- Mo4S5Se3 in P3m1, Fe substituting for Mo (site 1 of 4), 1 in 12: PBE+D3(BJ) lattice constant a 3.189 Å, lattice constant c 24.58 Å, mean distance from the doped site to its 6 nearest neighbours 2.368 Å, change in volume per atom -0.637 %
- β-Si3N4, C_N defect (site 2 of 2), on 1 of 16 sublattice sites: DFT-r2SCAN lattice constant a 7.623 Å, lattice constant c 2.923 Å, mean distance from the doped site to its 3 nearest neighbours 1.802 Å, change in volume per atom 1.341 %
- TiPt2S2Se4 in P3m1, #156: PBE+D3(BJ) lattice constant a 3.631 Å, lattice constant c 15.47 Å
- HfTiH4 in R-3m, Fe substituting for Ti, 1 in 4: DFT-PBE lattice constant a 3.220 Å, lattice constant c 15.69 Å, mean distance from the doped site to its 8 nearest neighbours 1.834 Å, change in volume per atom -2.954 %